First-principles data

Formula & Functional & Remark & Result \\
\hline
ZrO2–Ta2O5–SiO2–Nb2O5 glass (68.3 mol% ZrO2, 16.2 mol% Ta2O5, 12 mol% SiO2, 3.6 mol% Nb2O5) & r2SCAN+rVV10 & a learned potential made the glass & density 5.80 g/cm³ \\
SiO0.9N0.73 glass & r2SCAN+rVV10 & a learned potential made the glass & harmonic heat capacity (100 K) 0.200 J/(g K); harmonic heat capacity (150 K) 0.351 J/(g K); harmonic heat capacity (200 K) 0.487 J/(g K); harmonic heat capacity (250 K) 0.605 J/(g K); harmonic heat capacity (300 K) 0.706 J/(g K); harmonic heat capacity (400 K) 0.859 J/(g K) \\
Se43As27Ge15Te15 glass & r2SCAN & a learned potential made the glass & static dielectric constant 11.932 \\
Se61Ge32As7 glass & r2SCAN+rVV10 & a learned potential made the glass; its conductivities tend to be high & Cahill-Pohl minimum thermal conductivity at 300 K 0.28 W/(m K); Cahill-Pohl minimum thermal conductivity at high temperature 0.28 W/(m K); longitudinal speed of sound 2.33 km/s; transverse speed of sound 1.27 km/s \\